Calculated properties

aqueous [Hg(NH3)4]²⁺, tetrahedral, singlet | ωB97M-V/SMD//B3LYP-D4 with no outer waters | IAO net charge q(Hg) 1.42 e | avg. IAO charge per bound NH3 0.15 e | highest IAO charge on any H atom 0.345 e
InGaZnO$_4$ with an amorphous structure, O atom (bonded to 2 In, 1 Ga and 1 Zn at 1.88 to 2.23 Å), quenched structure 2, no defects | LAK on r²SCAN geometries (remark: such values missed their lab check; a learned potential made the glass) | C_Q(¹⁷O) -2.14 MHz
SiI$_4$ on Si-terminated Mo$_5$Si$_3$(110) | r²SCAN+rVV10//rev-vdW-DF2 (remark: the same calculation in rev-vdW-DF2 missed its lab check on binding energies) | harmonic free energy of adsorption at 10 Pa and 200 °C -1.28 eV | harmonic free energy of adsorption at 10 Pa and 300 °C -1.01 eV | harmonic free energy of adsorption at 10 Pa and 400 °C -0.74 eV
AlCl on clean Cu(111), adsorbed as the whole molecule, 1.14 per square nanometre | RPBE (remark: the same calculation in r2SCAN+rVV10 missed its lab check) | adsorption energy (negative if bound) -1.77 eV
tetragonal Mo1 Si2 (I4/mmm, no. 139), Mg substituting for Si (Mg$_\text{Si}$) | RPBE + defect scattering theory (remark: not checked against measurements; only the initial slope, as a whole at.% may add far less; may not be converged with the cell's size) | direction-averaged residual resistivity per atomic percent in the dilute limit 48.2 μΩ cm per at.%
monoclinic HfO$_2$, space group P21/c, lattice-matched to the polar phase's (011) plane under -3% biaxial strain, in its own preferred orientation by energy | LDA (remark: not checked against measurements) | energy above the polar Pca2_1 film -93.7 meV per formula unit
Cl atom loss from gaseous SiCl$_2$BrI to form SiClBrI | CCSD(T)//ωB97X-D3(BJ) (remark: not checked against measurements) | bond dissociation energy at 0 K 4.48 eV
bixbyite In$_2$O$_3$ (Ia$\bar{3}$, no. 206), Au interstitial (Au$_\text{i}$), Δμ$_i$ = 0 for all elements, relative to the elemental phases | rev-vdW-DF2 with HSE06 band edges (remark: a lower state may be missing; not checked against measurements) | formation energy for E$_F$ in the middle of the band gap 3.23 eV | equilibrium charge state for a mid-gap Fermi level 1 e